Simulation summary

We ran ωB97M-V/SMD//B3LYP-D4 on the wet-etch step in which HF and H3O⁺ in water jointly break the Si-O bond of the SiO2 cluster model SiF3-OSi(OSiH3)3 (associative reaction path, 1 M etchant as a preformed complex, 3 added explicit waters) (remark: this method missed its lab check) and found that its relative Gibbs energy of the pre-reactive complex (25 °C, separated reactants as zero) is 34.1 kJ/mol, its G_rel of the Si–F bond-forming, H-transfer transition state TS1 (25 °C, zero at separated reactants) is 46.9 kJ/mol, its ΔG of the first intermediate (adduct) vs. separated reactants at 25 °C is 25.8 kJ/mol, its Gibbs free energy of TS2 (Si–O bond formation) relative to the separated reactants at 25 °C is 39.3 kJ/mol, its Gibbs free energy change from the separated reactants to the second intermediate, an adduct, at 25 °C is 29.2 kJ/mol and its G_rel of the 3rd intermediate (adduct, T = 25 °C, zero at isolated reactants) is 17.5 kJ/mol. When the aqueous oxidation of the Ge-Ge bond of GeH2(GeH3)-GeH3 (a cluster model of germanium) by H2O2 (3 further explicit waters, etchant at 1 mol/L, one-step oxidation) is calculated with r2SCAN-D4/SMD//B3LYP-D4 (remark: this method missed its lab check), the relative Gibbs energy of the pre-reactive complex (25 °C, separated reactants as zero) is 28.3 kJ/mol, the Gibbs energy of the transition state relative to the separated reactants (2 Ge-O bonds form, Ge-Ge breaks, O-O breaks and 4 H transfers, 25 °C) is 108.3 kJ/mol and the relative Gibbs energy of the post-reaction complex (25 °C, separated reactants as zero) is -318.5 kJ/mol. We ran LC-ωPBE-D3(BJ)/SMD//B3LYP-D4 on the aqueous cleavage of the Si-Si bond of SiH3-SiH3 (a cluster model of silicon) by F⁻ with NH4⁺ (associative reaction path, 1 M etchant as a preformed complex, 3 added explicit waters) (remark: this method missed its lab check) and found that its relative Gibbs energy of the pre-reactive complex (25 °C, separated reactants as zero) is 28.9 kJ/mol, its relative Gibbs energy of TS1 (Si-F formation, 25 °C, separated reactants taken as zero) is 68.8 kJ/mol, its ΔG of the first intermediate (adduct) vs. separated reactants at 25 °C is 63.3 kJ/mol, its G(INT2) − G(separated reactants) at 25 °C (bond broken, new group on the center) is 108.9 kJ/mol, its INT3 free energy at 25 °C referenced to infinitely separated reactants (after bond scission, with a new group on the reaction center) is 108.4 kJ/mol and its Gibbs free energy of the fourth transition state (H transfer) relative to the separated reactants at 25 °C is 104.9 kJ/mol. We ran r2SCAN-D4/SMD//B3LYP-D4 on the aqueous reaction in which the HO2⁻ anion oxidizes the germanium–silicon bond of the SiGe model cluster GeH2(SiH3)-SiH3 (stepwise oxidation, etchant concentration 1 mol/L, no extra explicit H2O) (remark: this method missed its lab check; with so few waters the separated reactants lie too high, so the etchant seems too reactive) and found that its relative Gibbs energy of the pre-reactive complex (25 °C, separated reactants as zero) is 23.2 kJ/mol, its relative Gibbs energy of TS1 (Si-O formation, 25 °C, separated reactants taken as zero) is 25.2 kJ/mol, its relative Gibbs energy of the intermediate (bond unbroken, 25 °C, separated reactants = 0) is -28.7 kJ/mol, its Gibbs energy of the second transition state relative to the separated reactants (Ge-O forms, Ge-Si breaks and O-O breaks, 25 °C) is -28.2 kJ/mol and its relative Gibbs energy of the post-reaction complex (25 °C, separated reactants as zero) is -428.8 kJ/mol. When the aqueous cleavage of the In-N bond of In(OH)2(H2O)-NH2 (a cluster model of InN) by OH⁻ (3 further explicit waters, etchant at 1 mol/L, hydrolysis) is calculated with PBE0-D3(BJ)/SMD//B3LYP-D4 (remark: this method missed its lab check; includes the metal's uptake of water; the metal may hold too few waters), the relative Gibbs energy of the pre-reactive complex (25 °C, separated reactants as zero) is -16.6 kJ/mol, the Gibbs energy of activation Δ‡G from separated reactants (indium–nitrogen bond cleavage, T = 25 °C) is 8.3 kJ/mol and the relative Gibbs energy of the post-reaction complex (25 °C, separated reactants as zero) is 1.6 kJ/mol. We ran PBE0-D3(BJ)/SMD//B3LYP-D4 on hydrolysis of the Si–Ge bond in the SiGe cluster model SiH2(GeH3)-GeH3 by H2O in aqueous solution (model with 3 extra explicit waters, reacting associatively in pure water) (remark: this method missed its lab check) and found that its relative Gibbs energy of the pre-reactive complex (25 °C, separated reactants as zero) is 17.7 kJ/mol, its ΔG of the first intermediate (adduct) vs. separated reactants at 25 °C is 106.5 kJ/mol, its G(TS2) − G(separated reactants) for the Si–Ge bond-breaking step at 25 °C is 113.0 kJ/mol, its G(INT2) − G(separated reactants) at 25 °C (bond broken, new group on the center) is 97.3 kJ/mol, its ΔG‡ of TS3 (step with 2 H transfers) with respect to the separated reactants at 25 °C is 92.9 kJ/mol and its relative Gibbs energy of the post-reaction complex (25 °C, separated reactants as zero) is -21.0 kJ/mol. When the aqueous cleavage of the Si-O bond of Si(OSiH3)2(CH3)-OSiH3 (a cluster model of a low-k organosilicate) by H3PO4 with H3O⁺ (3 further explicit waters, etchant at 1 mol/L, its parts already together, direct path with no adduct) is calculated with LC-ωPBE-D3(BJ)/SMD//B3LYP-D4 (remark: this method missed its lab check), the relative Gibbs energy of the pre-reactive complex (25 °C, separated reactants as zero) is 24.0 kJ/mol, the Gibbs free energy of the transition state (Si–O formation, Si–O cleavage and 2 H transfers) relative to the separated reactants at 25 °C is 64.2 kJ/mol and the relative Gibbs energy of the post-reaction complex (25 °C, separated reactants as zero) is 22.4 kJ/mol. When H2SO4 attack on an Al(OH)2(H2O)-NHAl(OH)2(H2O) cluster representing AlN with Al–N bond rupture in aqueous medium (3 more waters included explicitly, 1 mol dm⁻³ etchant with its components already associated, metal first takes up the new ligand) is calculated with ωB97M-V/C-PCM//B3LYP-D4 (remark: this method missed its lab check; includes the metal's uptake of water; the metal may hold too few waters; forms with a further bridge, which can be much lower, were left out), the relative Gibbs energy of the pre-reactive complex (25 °C, separated reactants as zero) is -47.1 kJ/mol, the G_rel of the Al–O bond-forming, H-transfer transition state TS1 (25 °C, zero at separated reactants) is -42.2 kJ/mol, the Gibbs free energy of the intermediate (bond intact, new non-water ligand on the metal) relative to the separated reactants at 25 °C is -119.0 kJ/mol, the G(TS2) − G(separated reactants) for the Al–N bond-breaking step at 25 °C is -25.3 kJ/mol and the relative Gibbs energy of the post-reaction complex (25 °C, separated reactants as zero) is -113.3 kJ/mol. When aqueous-phase silicon–nitrogen bond hydrolysis assisted by H2SO4 in silicon nitride modeled as the Si(OH)3-NH2 cluster (associative reaction path, 1 M etchant as a preformed complex, 3 added explicit waters) is calculated with PBE0-D3(BJ)/SMD//B3LYP-D4 (remark: this method missed its lab check), the relative Gibbs energy of the pre-reactive complex (25 °C, separated reactants as zero) is -27.2 kJ/mol, the relative Gibbs energy of TS1 (Si-O formation, 25 °C, separated reactants taken as zero) is -8.7 kJ/mol, the ΔG of the first intermediate (adduct) vs. separated reactants at 25 °C is -27.7 kJ/mol, the ΔG of TS2 vs. separated reactants (H transfer, 25 °C) is -23.6 kJ/mol, the Gibbs free energy change from the separated reactants to the second intermediate, an adduct, at 25 °C is -21.1 kJ/mol and the Gibbs free energy of TS3 (Si-N bond cleavage and H transfer) relative to the separated reactants at 25 °C is -4.8 kJ/mol. When the wet-etch step in which aqueous OH⁻ breaks the Si-O bond of SiH2(OH)-OSiH3 (a cluster representing HSQ) (associative attack at 1 molar etchant, with 3 more water molecules included explicitly) is calculated with LC-ωPBE-D3(BJ)/SMD//B3LYP-D4 (remark: this method missed its lab check), the relative Gibbs energy of the pre-reactive complex (25 °C, separated reactants as zero) is -10.1 kJ/mol, the Gibbs energy change at 25 °C on going from the separated reactants to transition state 1 (Si-O formation accompanied by 2 H transfers) is 39.6 kJ/mol, the Gibbs free energy change for forming the intermediate adduct from the separated reactants at 25 °C is 11.8 kJ/mol, the G(TS2) − G(separated reactants) for the Si–O bond-breaking step at 25 °C is 25.2 kJ/mol and the relative Gibbs energy of the post-reaction complex (25 °C, separated reactants as zero) is -7.9 kJ/mol. We ran LC-ωPBE-D3(BJ)/SMD//B3LYP-D4 on the aqueous cleavage of the Ti-N bond of Ti(OOH)(OH)2-NHTi(OH)3 (a cluster model of titanium nitride in peroxide) by water (hydrolysis in pure water, 3 additional explicit water molecules) (remark: this method missed its lab check; includes the metal's uptake of water; the metal may hold too few waters; forms with a further bridge, which can be much lower, were left out) and found that its relative Gibbs energy of the pre-reactive complex (25 °C, separated reactants as zero) is -10.4 kJ/mol, its activation free energy with respect to the isolated reactants at 25 °C (Ti–N scission with Ti–O formation and H transfer) is 19.2 kJ/mol and its relative Gibbs energy of the post-reaction complex (25 °C, separated reactants as zero) is -75.3 kJ/mol. We ran ωB97M-V/SMD//B3LYP-D4 on the aqueous cleavage of the Si-N bond of SiH2(NH2)-NHSiH3 (a cluster model of hydrogen-rich nitride or polysilazane) by F⁻ (associative attack at 1 molar etchant, with 3 more water molecules included explicitly) (remark: this method missed its lab check) and found that its relative Gibbs energy of the pre-reactive complex (25 °C, separated reactants as zero) is 23.8 kJ/mol, its relative Gibbs energy of TS1 (Si-F formation, 25 °C, separated reactants taken as zero) is 46.3 kJ/mol, its ΔG of the first intermediate (adduct) vs. separated reactants at 25 °C is 33.5 kJ/mol, its ΔG of TS2 vs. separated reactants (H transfer, 25 °C) is 47.2 kJ/mol, its Gibbs free energy change from the separated reactants to the second intermediate, an adduct, at 25 °C is 29.6 kJ/mol and its TS3 free energy referenced to the free reactants (Si-O bond making, 25 °C) is 68.7 kJ/mol. We ran PBE0-D3(BJ)/SMD//B3LYP-D4 on HF attack on cluster-modeled low-k organosilicate (SiF3-CH3) in water with Si-C bond rupture (associative attack at 1 molar etchant, with 4 more water molecules included explicitly) (remark: this method missed its lab check) and found that its relative Gibbs energy of the pre-reactive complex (25 °C, separated reactants as zero) is 32.4 kJ/mol, its G_rel of the Si–F bond-forming, H-transfer transition state TS1 (25 °C, zero at separated reactants) is 44.2 kJ/mol, its Gibbs free energy change for forming the intermediate adduct from the separated reactants at 25 °C is 25.7 kJ/mol, its Gibbs energy of the second transition state relative to the separated reactants (Si-O forms, Si-C breaks and 2 H transfers, 25 °C) is 141.3 kJ/mol and its relative Gibbs energy of the post-reaction complex (25 °C, separated reactants as zero) is -69.5 kJ/mol. We ran LC-ωPBE-D3(BJ)/SMD//B3LYP-D4 on HCl attack on a Ge(OH)3-OGeH3 cluster representing GeO2 with Ge–O bond rupture in aqueous medium (associative reaction path, 1 M etchant as a preformed complex, 3 added explicit waters) (remark: this method missed its lab check) and found that its relative Gibbs energy of the pre-reactive complex (25 °C, separated reactants as zero) is 11.2 kJ/mol, its G_rel of the Ge–Cl bond-forming, H-transfer transition state TS1 (25 °C, zero at separated reactants) is 16.5 kJ/mol, its Gibbs free energy change for forming the intermediate adduct from the separated reactants at 25 °C is 16.2 kJ/mol, its G(TS2) − G(separated reactants) for the Ge–O bond-breaking step at 25 °C is 32.4 kJ/mol and its relative Gibbs energy of the post-reaction complex (25 °C, separated reactants as zero) is 17.8 kJ/mol. When the aqueous cleavage of the Si-C bond of Si(OH)3-CH2SiH3 (a cluster model of SiC or SiCO) by F⁻ with NH4⁺ (3 further explicit waters, etchant at 1 mol/L, its parts already together, associative path) is calculated with LC-ωPBE-D3(BJ)/SMD//B3LYP-D4 (remark: this method missed its lab check), the relative Gibbs energy of the pre-reactive complex (25 °C, separated reactants as zero) is 19.2 kJ/mol, the relative Gibbs energy of TS1 (Si-F formation, 25 °C, separated reactants taken as zero) is 55.2 kJ/mol, the Gibbs free energy change for forming the intermediate adduct from the separated reactants at 25 °C is 40.8 kJ/mol, the Gibbs free energy change ΔG on going from the separated reactants to the second TS (Si–C scission and hydrogen transfer) at 25 °C is 154.4 kJ/mol and the relative Gibbs energy of the post-reaction complex (25 °C, separated reactants as zero) is -53.7 kJ/mol. We ran PBE0-D3(BJ)/SMD//B3LYP-D4 on Si–Si bond cleavage by water in the Si cluster model SiH2(OH)-SiH3 in the aqueous phase (direct pathway with no adduct intermediate, in pure water, 3 extra water molecules treated explicitly) (remark: this method missed its lab check) and found that its relative Gibbs energy of the pre-reactive complex (25 °C, separated reactants as zero) is 8.5 kJ/mol, its Gibbs free energy of TS1 (Si–O formation, Si–Si cleavage and H transfer) relative to the separated reactants at 25 °C is 101.2 kJ/mol, its G(intermediate) − G(separated reactants) at 25 °C (bond broken, new group on the center) is 76.3 kJ/mol and its relative Gibbs energy of the post-reaction complex (25 °C, separated reactants as zero) is -75.5 kJ/mol. We ran ωB97M-V/C-PCM//B3LYP-D4 on the aqueous oxidation of the Si-C bond of Si(OH)3-CH3 (a cluster model of a low-k organosilicate) by HO2⁻ (with 3 extra water molecules treated explicitly, 1 mol L⁻¹ etchant, oxidation via a multistep mechanism) (remark: this method missed its lab check) and found that its relative Gibbs energy of the pre-reactive complex (25 °C, separated reactants as zero) is -14.6 kJ/mol, its relative Gibbs energy of TS1 (Si-O formation, 25 °C, separated reactants taken as zero) is 26.3 kJ/mol, its Gibbs free energy change for forming the intermediate adduct from the separated reactants at 25 °C is 22.0 kJ/mol and its relative Gibbs energy of the post-reaction complex (25 °C, separated reactants as zero) is -339.1 kJ/mol. When the aqueous cleavage of the Si-O bond of Si(CH3)3-OSi(CH3)2(OSi(CH3)3) by acid hydrolysis with H3O⁺ (3 extra explicit H2O, [etchant] = 1 M, direct route, no adduct) is calculated with PBE0-D3(BJ)/SMD//B3LYP-D4 (remark: this method missed its lab check; probably too high, as the hydronium must stay beside the bond), the relative Gibbs energy of the pre-reactive complex (25 °C, separated reactants as zero) is 18.4 kJ/mol, the Gibbs energy of the transition state relative to the separated reactants (Si-O forms and Si-O breaks, 25 °C) is 92.1 kJ/mol and the relative Gibbs energy of the post-reaction complex (25 °C, separated reactants as zero) is 29.7 kJ/mol. We ran r2SCAN-D4/SMD//B3LYP-D4 on Si(OH)3–N(CH3)2 + H3O⁺(aq) (Si–N acid hydrolysis, SiCN cluster model) (associative attack at 1 molar etchant, with 3 more water molecules included explicitly) (remark: this method missed its lab check) and found that its relative Gibbs energy of the pre-reactive complex (25 °C, separated reactants as zero) is -31.1 kJ/mol, its relative Gibbs energy of TS1 (Si-O formation, 25 °C, separated reactants taken as zero) is -15.2 kJ/mol, its Gibbs free energy change for forming the intermediate adduct from the separated reactants at 25 °C is -23.0 kJ/mol, its Gibbs free energy of TS2 (Si–N bond cleavage with 4 H transfers) relative to the separated reactants at 25 °C is -5.6 kJ/mol and its relative Gibbs energy of the post-reaction complex (25 °C, separated reactants as zero) is -100.1 kJ/mol. When HF attack on a Ge(OH)3-OGe(OH)3 cluster representing GeO2 with Ge–O bond rupture in aqueous medium (associative attack at 1 molar etchant, with 3 more water molecules included explicitly) is calculated with PBE0-D3(BJ)/SMD//B3LYP-D4 (remark: this method missed its lab check), the relative Gibbs energy of the pre-reactive complex (25 °C, separated reactants as zero) is 3.0 kJ/mol, the relative Gibbs energy of TS1 (Ge-F formation, 25 °C, separated reactants taken as zero) is 30.7 kJ/mol, the ΔG of the first intermediate (adduct) vs. separated reactants at 25 °C is 20.0 kJ/mol, the Gibbs free energy change from the separated reactants to the second intermediate, an adduct, at 25 °C is 12.0 kJ/mol, the ΔG‡ for Ge-O bond cleavage via TS3 measured from the separated reactants at 25 °C is 23.2 kJ/mol and the relative Gibbs energy of the post-reaction complex (25 °C, separated reactants as zero) is 6.0 kJ/mol. When the reaction Si(OH)2F-SiH3 + OH⁻ (Si-Si cleavage, aqueous, Si cluster model) (associative attack at 1 molar etchant, with 3 more water molecules included explicitly) is calculated with r2SCAN-D4/SMD//B3LYP-D4 (remark: this method missed its lab check), the relative Gibbs energy of the pre-reactive complex (25 °C, separated reactants as zero) is -29.7 kJ/mol, the relative Gibbs energy of TS1 (Si-O formation, 25 °C, separated reactants taken as zero) is 17.1 kJ/mol, the ΔG of the first intermediate (adduct) vs. separated reactants at 25 °C is -22.9 kJ/mol, the ΔG‡ of TS2 (Si–Si scission, 25 °C) measured from the separated reactants is 2.7 kJ/mol, the G(INT2) − G(separated reactants) at 25 °C (bond broken, new group on the center) is -29.4 kJ/mol and the G_rel of the 3rd TS (H transfer, T = 25 °C, zero at separated reactants) is -34.8 kJ/mol. We ran ωB97M-V/SMD//B3LYP-D4 on the aqueous cleavage of the Si-H bond of Si(OSiH3)3-H (a cluster model of silicon's native oxide) by two HF (associative reaction path, 1 M etchant as a preformed complex, 3 added explicit waters) (remark: this method missed its lab check) and found that its relative Gibbs energy of the pre-reactive complex (25 °C, separated reactants as zero) is 42.6 kJ/mol, its Gibbs energy change at 25 °C on going from the separated reactants to transition state 1 (Si-F formation accompanied by 2 H transfers) is 68.4 kJ/mol, its Gibbs free energy change for forming the intermediate adduct from the separated reactants at 25 °C is 59.7 kJ/mol, its TS2 free energy referenced to the infinitely separated reactants (Si–H bond rupture and 2-fold H transfer, 25 °C) is 91.5 kJ/mol and its relative Gibbs energy of the post-reaction complex (25 °C, separated reactants as zero) is -60.2 kJ/mol. We ran DLPNO-CCSD(T)/CBS//B3LYP-D4 plus ωB97M-V/SMD solvation on the aqueous cleavage of the Si-Si bond of Si(BH3⁻)(SiH3)(OH)-SiH3 (a cluster model of silicon with boron) by HF2⁻ (3 extra explicit H2O, [etchant] = 1 M, direct route, no adduct) (remark: this method missed its lab check; continuum solvation is poor at so high a charge) and found that its relative Gibbs energy of the pre-reactive complex (25 °C, separated reactants as zero) is 23.1 kJ/mol, its free energy of TS1 (forming Si-F, breaking Si-Si) relative to isolated reactants at 25 °C is 95.1 kJ/mol, its G(intermediate) − G(separated reactants) at 25 °C (bond broken, new group on the center) is 64.4 kJ/mol, its TS2 free energy vs. free reactants (3 H transfers, 25 °C) is 70.6 kJ/mol and its relative Gibbs energy of the post-reaction complex (25 °C, separated reactants as zero) is -69.5 kJ/mol. We ran PBE0-D3(BJ)/SMD//B3LYP-D4 on the aqueous oxidation of the Ge-Si bond of GeH(SiH3)F-SiH3 (a cluster model of SiGe) by HO2⁻ (3 further explicit waters, etchant at 1 mol/L, multistep oxidation) (remark: this method missed its lab check) and found that its relative Gibbs energy of the pre-reactive complex (25 °C, separated reactants as zero) is 16.3 kJ/mol, its ΔG of the first intermediate (adduct) vs. separated reactants at 25 °C is 21.4 kJ/mol, its Gibbs energy of the second intermediate relative to the separated reactants (with the bond whole, 25 °C) is 3.4 kJ/mol, its Gibbs energy of the third transition state relative to the separated reactants (Ge-O forms, Ge-Si breaks, O-O breaks and H transfer, 25 °C) is 21.2 kJ/mol and its relative Gibbs energy of the post-reaction complex (25 °C, separated reactants as zero) is -439.6 kJ/mol. We ran PBE0-D3(BJ)/SMD//B3LYP-D4 on B–O bond cleavage in B(OH)F-OSi(OH)3 (a borosilicate glass cluster model) by HF2⁻ in aqueous solution (associative attack at 1 molar etchant, with 3 more water molecules included explicitly) (remark: this method missed its lab check) and found that its relative Gibbs energy of the pre-reactive complex (25 °C, separated reactants as zero) is 1.7 kJ/mol, its relative Gibbs energy of TS1 (B-F formation, 25 °C, separated reactants taken as zero) is 25.4 kJ/mol, its Gibbs free energy change for forming the intermediate adduct from the separated reactants at 25 °C is -26.5 kJ/mol, its Gibbs free energy of TS2 (B–O bond cleavage with 2 H transfers) relative to the separated reactants at 25 °C is 32.2 kJ/mol and its relative Gibbs energy of the post-reaction complex (25 °C, separated reactants as zero) is -43.5 kJ/mol. We ran ωB97M-V/SMD//B3LYP-D4 on the aqueous cleavage of the Si-O bond of Si(CH3)3-OSiH3 (a cluster model of a low-k organosilicate) by HO2⁻ (keeping its O-O bond) (associative attack at 1 molar etchant, with 3 more water molecules included explicitly) (remark: this method missed its lab check) and found that its relative Gibbs energy of the pre-reactive complex (25 °C, separated reactants as zero) is 21.8 kJ/mol, its relative Gibbs energy of TS1 (Si-O formation, 25 °C, separated reactants taken as zero) is 53.6 kJ/mol, its Gibbs free energy change for forming the intermediate adduct from the separated reactants at 25 °C is 48.1 kJ/mol, its G(TS2) − G(separated reactants) for the Si–O bond-breaking step at 25 °C is 59.2 kJ/mol and its relative Gibbs energy of the post-reaction complex (25 °C, separated reactants as zero) is 14.3 kJ/mol. When the reaction of the HF2⁻ anion with GeH3–SnH3 (model compound for GeSn) that cleaves the Ge–Sn linkage in water (3 extra explicit H2O, [etchant] = 1 M, direct route, no adduct) is calculated with LC-ωPBE-D3(BJ)/SMD//B3LYP-D4 (remark: this method missed its lab check), the relative Gibbs energy of the pre-reactive complex (25 °C, separated reactants as zero) is 28.5 kJ/mol, the Gibbs energy of the first intermediate relative to the separated reactants (with the bond broken and a new group on the center, 25 °C) is 136.0 kJ/mol, the G(INT2) − G(separated reactants) at 25 °C (bond broken, new group on the center) is 138.0 kJ/mol, the G_rel of the 3rd TS (H transfer, T = 25 °C, zero at separated reactants) is 138.2 kJ/mol and the relative Gibbs energy of the post-reaction complex (25 °C, separated reactants as zero) is 47.6 kJ/mol. When the aqueous cleavage of the Zr-O bond of Zr(OH)3-OZr(OH)3 (a cluster model of ZrO2) by two HF (3 further explicit waters, etchant at 1 mol/L, its parts already together, a path on which the metal first binds the new group) is calculated with r2SCAN-D4/SMD//B3LYP-D4 (remark: this method missed its lab check; includes the metal's uptake of water; the metal may hold too few waters; forms with a further bridge, which can be much lower, were left out), the relative Gibbs energy of the pre-reactive complex (25 °C, separated reactants as zero) is -73.1 kJ/mol, the G_rel of the Zr–F bond-forming, H-transfer transition state TS1 (25 °C, zero at separated reactants) is -60.4 kJ/mol, the ΔG of the first intermediate (bond unbroken, new non-aqua ligand on the metal) vs. separated reactants at 25 °C is -129.4 kJ/mol, the ΔG(TS2) vs. separated reactants (Zr–F formation, 2 H transfers, 25 °C) is -95.3 kJ/mol, the free energy of intermediate 2, with the bond unbroken and a new non-aqua ligand on the metal centre, relative to the isolated reactants at 25 °C is -172.0 kJ/mol and the ΔG‡ of TS3 (step with 2 H transfers) with respect to the separated reactants at 25 °C is -129.0 kJ/mol. We ran DLPNO-CCSD(T)/CBS//B3LYP-D4 plus ωB97M-V/SMD solvation on aqueous-phase Si–Br cleavage through HF attack on a Si(SiH3)3–Br cluster representing silicon after halogen etching (1 further explicit water, etchant at 1 mol/L, associative path) (remark: this method missed its lab check) and found that its relative Gibbs energy of the pre-reactive complex (25 °C, separated reactants as zero) is 34.8 kJ/mol, its G_rel of the Si–F bond-forming, H-transfer transition state TS1 (25 °C, zero at separated reactants) is 50.3 kJ/mol, its Gibbs free energy change for forming the intermediate adduct from the separated reactants at 25 °C is 46.7 kJ/mol and its relative Gibbs energy of the post-reaction complex (25 °C, separated reactants as zero) is 35.4 kJ/mol. We ran PBE0-D3(BJ)/SMD//B3LYP-D4 on the aqueous cleavage of the Sb-O bond of Sb(OH)2-OSb(OH)2 (a cluster model of the native oxide of a III-V compound of Sb) by OH⁻ (associative attack at 1 molar etchant, with 3 more water molecules included explicitly) (remark: this method missed its lab check) and found that its relative Gibbs energy of the pre-reactive complex (25 °C, separated reactants as zero) is 0.0 kJ/mol, its G_rel of the Sb–O bond-forming, H-transfer transition state TS1 (25 °C, zero at separated reactants) is 21.5 kJ/mol, its Gibbs free energy change for forming the intermediate adduct from the separated reactants at 25 °C is 8.4 kJ/mol, its Gibbs energy of the second transition state relative to the separated reactants (Sb-O forms and Sb-O breaks, 25 °C) is 22.2 kJ/mol and its relative Gibbs energy of the post-reaction complex (25 °C, separated reactants as zero) is 12.7 kJ/mol. We ran ωB97M-V/SMD//B3LYP-D4 on the reaction of the HF2⁻ anion with Si(GeH3)(OH)2–GeH3 (model compound for SiGe) that cleaves the Si–Ge linkage in water (no further explicit waters, etchant at 1 mol/L, associative path) (remark: this method missed its lab check; with so few waters the separated reactants lie too high, so the etchant seems too reactive) and found that its relative Gibbs energy of the pre-reactive complex (25 °C, separated reactants as zero) is -3.3 kJ/mol, its relative Gibbs energy of TS1 (Si-F formation, 25 °C, separated reactants taken as zero) is 32.0 kJ/mol, its ΔG of the first intermediate (adduct) vs. separated reactants at 25 °C is 11.4 kJ/mol, its G(TS2) − G(separated reactants) for the Si–Ge bond-breaking step at 25 °C is 15.3 kJ/mol, its G(INT2) − G(separated reactants) at 25 °C (bond broken, new group on the center) is 5.3 kJ/mol and its ΔG‡ of TS3 (step with 2 H transfers) with respect to the separated reactants at 25 °C is 5.3 kJ/mol. We ran ωB97M-V/SMD//B3LYP-D4 on HF attack on a Si(OH)3-OSiH3 cluster representing SiO2 with Si–O bond rupture in aqueous medium (associative attack at 1 molar etchant, with 4 more water molecules included explicitly) (remark: this method missed its lab check) and found that its relative Gibbs energy of the pre-reactive complex (25 °C, separated reactants as zero) is 19.9 kJ/mol, its relative Gibbs energy of TS1 (Si-F formation, 25 °C, separated reactants taken as zero) is 58.1 kJ/mol, its ΔG of the first intermediate (adduct) vs. separated reactants at 25 °C is 41.4 kJ/mol, its Gibbs free energy change from the separated reactants to the second intermediate, an adduct, at 25 °C is 39.6 kJ/mol and its relative Gibbs energy of the post-reaction complex (25 °C, separated reactants as zero) is 12.5 kJ/mol.